We ran r2SCAN meta-GGA on Mo3N5Nb2 (#187) (constrained to the W2Mo3N5 lattice) and found that its calculated energy band gap is 0.00 eV.

When Na2Te (P4/nmm) is calculated with DD-r2SCANH, the calculated energy band gap is 3.18 eV.